Q: What does r²SCAN (VASP, relaxed) give for the B dopant occupying Si site 1 in layer 3 of an amorphous Ti0.50(Si,Ge)0.50 contact to Si0.5Ge0.5 (2 Ge and 2 Si nearest neighbors, sample 6)?
A: The segregation energy from the bulk is -0.302 eV, the shift of the electron barrier is 0.364 eV and the volume added by the dopant is -12.8 Å³.

Q: What does HSE06 with spin–orbit coupling give for Ga_Si at the a-Ti0.33Si0.67/Si contact (plane 3, site 4, 4 Si neighbours, sample 2)?
A: The segregation energy from the bulk is -0.856 eV and the shift of the electron barrier is 0.533 eV.

Task: estimate the r²SCAN (our DFT code, unrelaxed) result for the As dopant occupying Si site 1 in layer 4 of an amorphous Ti0.62(Si,Ge)0.38 contact to Si0.5Ge0.5 (2 Ge and 2 Si nearest neighbors, sample 1).
Answer: segregation energy from the bulk -0.426 eV and shift of the electron barrier -0.795 eV

Task: estimate the r²SCAN (VASP, relaxed, spin orbit: False) result for Sb for Si in the film (site 5, with 7 Ti and 1 Ge as neighbours) at a contact of amorphous Ti0.50(Si,Ge)0.50 on Si0.5Ge0.5, sample 21.
Answer: segregation energy from the bulk -1.35 eV, shift of the electron barrier 0.116 eV and volume added by the dopant 10.3 Å³

Q: What does r²SCAN (VASP, relaxed) give for P substituting for Ge in the amorphous layer at the Ti0.33(Si,Ge)0.67/Si0.5Ge0.5 interface (site 6, coordinated by 3 Ti, 1 Ge and 2 Si, sample 3)?
A: The segregation energy from the bulk is -1.07 eV, the shift of the electron barrier is -0.0399 eV and the volume added by the dopant is -0.830 Å³.

Q: What does r²SCAN (VASP, relaxed) give for sulfur incorporated in the film on the silicon site surrounded by 5 titanium and 2 silicon atoms (site 3) in sample 3 of silicon contacted with amorphous Ti0.50Si0.50?
A: The segregation energy from the bulk is -2.92 eV, the shift of the electron barrier is 0.0164 eV and the volume added by the dopant is 4.45 Å³.

Q: What does PET-MAD (a learned potential, unrelaxed) give for P for Si in plane 3 (site 1, with 4 Si as neighbours) at a contact of amorphous Co0.50Si0.50 on Si, sample 2?
A: The segregation energy from the bulk is -0.339 eV.

Task: estimate the r²SCAN (our DFT code, on VASP's structure, k points: 4) result for B_Si at the a-Ti0.50Si0.50/Si contact (plane 3, site 1, 4 Si neighbours, sample 26).
Answer: segregation energy from the bulk -0.911 eV and shift of the electron barrier 0.336 eV

Q: What does HSE06 with spin–orbit coupling give for Se_Si at the a-Ni0.50Si0.50/Si contact (plane 1, site 1, 4 Si neighbours, sample 3)?
A: The segregation energy from the bulk is -1.75 eV and the shift of the electron barrier is -0.748 eV.

Task: estimate the r²SCAN (our DFT code, unrelaxed) result for Al for Si in plane 2 (site 2, with 2 Ge and 2 Si as neighbours) at a contact of amorphous Ti0.50(Si,Ge)0.50 on Si0.5Ge0.5, sample 3.
Answer: segregation energy from the bulk -0.403 eV and shift of the electron barrier 0.338 eV

Q: What does PET-MAD (a learned potential, unrelaxed) give for wide model 1 of the a-Ti0.50Si0.50/Si interface with P_Si in plane 3 (site 1, 4 Si in the first shell)?
A: The segregation energy from the bulk is 0.0857 eV.

Q: What does HSE06 with spin–orbit coupling give for Se-doped a-Ti0.50Si0.50/Si contact sample 23 (dopant on Si site 4, layer 2, coordination: 2 Ti + 3 Si)?
A: The segregation energy from the bulk is -1.93 eV and the shift of the electron barrier is -0.239 eV.

Q: What does PET-MAD (a learned potential, unrelaxed) give for S for Ge in plane 5 (site 8, with 1 Ge and 3 Si as neighbours) at a contact of amorphous Ti0.50(Si,Ge)0.50 on Si0.5Ge0.5, wide sample 3?
A: The segregation energy from the bulk is -0.229 eV.

Task: estimate the PET-MAD (a learned potential, unrelaxed) result for boron incorporated in the film on the germanium site surrounded by 7 titanium and 1 germanium atoms (site 7) in sample 1 of germanium contacted with amorphous Ti0.50Ge0.50.
Answer: segregation energy from the bulk 0.0823 eV

Q: What does PET-MAD (a learned potential, unrelaxed) give for Sb for Si in the film (site 2, with 2 Ti and 4 Si as neighbours) at a contact of amorphous Ti0.33Si0.67 on Si, sample 4?
A: The segregation energy from the bulk is 0.336 eV.

Q: What does HSE06 with spin–orbit coupling give for Sn-doped a-Ti0.50Si0.50/Si contact sample 7 (dopant on Si site 1, layer 1, coordination: 3 Ti + 3 Si)?
A: The segregation energy from the bulk is -0.297 eV and the shift of the electron barrier is 0.00506 eV.

Q: What does r²SCAN (VASP, relaxed, force limit: 0.02, k points: 6) give for Si0.5Ge0.5 contacted by amorphous Ti0.33(Si,Ge)0.67 (sample 4) with Ga in place of Ge at site 3 of plane 5 (neighboring atoms: 1 Ge, 3 Si)?
A: The segregation energy from the bulk is -0.278 eV, the shift of the electron barrier is 0.853 eV and the volume added by the dopant is 0.541 Å³.

Task: estimate the HSE06 with spin–orbit coupling result for Se_Ge at the a-Ti0.62(Si,Ge)0.38/Si0.5Ge0.5 interface (layer 3, site 3, neighbors: 1 Ti + 1 Ge + 2 Si, sample 3).
Answer: segregation energy from the bulk -2.28 eV and shift of the electron barrier -0.540 eV

Q: What does HSE06 with spin–orbit coupling give for aluminum incorporated in the film on the silicon site surrounded by 5 titanium and 3 silicon atoms (site 5) in sample 1 of silicon contacted with amorphous Ti0.50Si0.50?
A: The segregation energy from the bulk is -1.22 eV and the shift of the electron barrier is -0.0377 eV.

Task: estimate the HSE06 with spin–orbit coupling result for As-doped a-Ti0.62Si0.38/Si contact sample 2 (dopant on Si site 3, layer 1, coordination: 4 Ti + 3 Si).
Answer: segregation energy from the bulk -0.887 eV and shift of the electron barrier -0.101 eV

Task: estimate the r²SCAN (VASP, relaxed) result for C for Si in the film (site 2, with 3 Ti and 2 Si as neighbours) at a contact of amorphous Ti0.33Si0.67 on Si, sample 3.
Answer: segregation energy from the bulk -1.02 eV, shift of the electron barrier -0.0357 eV and volume added by the dopant -2.94 Å³

Q: What does r²SCAN (VASP, relaxed, spin orbit: False) give for In for Si in plane 1 (site 2, with 1 Ti and 3 Si as neighbours) at a contact of amorphous Ti0.50Si0.50 on Si, sample 25?
A: The segregation energy from the bulk is -1.89 eV, the shift of the electron barrier is 0.184 eV and the volume added by the dopant is 6.29 Å³.

Q: What does r²SCAN (our DFT code, unrelaxed) give for Sn substituting for Si in atomic layer 1 (site 1, coordinated by 3 Ti, 2 Ge and 1 Si) in sample 3 of an amorphous Ti0.62(Si,Ge)0.38 contact on Si0.5Ge0.5?
A: The segregation energy from the bulk is -0.305 eV and the shift of the electron barrier is -0.0142 eV.

Task: estimate the r²SCAN (VASP, relaxed) result for As_Si at the a-Co0.50Si0.50/Si contact (plane 3, site 1, 4 Si neighbours, sample 2).
Answer: segregation energy from the bulk -0.813 eV, shift of the electron barrier -0.589 eV and volume added by the dopant 1.94 Å³

Q: What does PET-MAD (a learned potential, unrelaxed) give for Sb-doped a-Zr0.50Si0.50/Si contact sample 2 (dopant on Si site 2, layer 2, coordination: 1 Zr + 4 Si)?
A: The segregation energy from the bulk is -0.526 eV.

Task: estimate the PET-MAD (a learned potential, unrelaxed) result for Sb for Si in plane 2 (site 4, with 2 Ni and 3 Si as neighbours) at a contact of amorphous Ni0.50Si0.50 on Si, sample 1.
Answer: segregation energy from the bulk 0.178 eV

Task: estimate the HSE06 with spin–orbit coupling result for S_Si at the a-Pt0.50Si0.50/Si contact (plane 1, site 1, 4 Si neighbours, sample 1).
Answer: segregation energy from the bulk -1.73 eV and shift of the electron barrier -0.503 eV

Q: What does PET-MAD (a learned potential, unrelaxed) give for the boron dopant occupying void site 1, next to 2 Pt, in the amorphous Pt0.50Si0.50 layer of a contact to silicon (sample 3)?
A: The segregation energy from the bulk is 1.90 eV.

Q: What does HSE06 with spin–orbit coupling give for Al_Si at the a-Ni0.50Si0.50/Si contact (plane 2, site 3, 4 Si neighbours, sample 4)?
A: The segregation energy from the bulk is -0.37 eV and the shift of the electron barrier is 0.269 eV.

Task: estimate the r²SCAN (VASP, relaxed) result for phosphorus incorporated in the film on the germanium site surrounded by 7 titanium and 1 germanium atoms (site 6) in sample 1 of germanium contacted with amorphous Ti0.50Ge0.50.
Answer: segregation energy from the bulk -1.94 eV, shift of the electron barrier -0.0102 eV and volume added by the dopant -4.42 Å³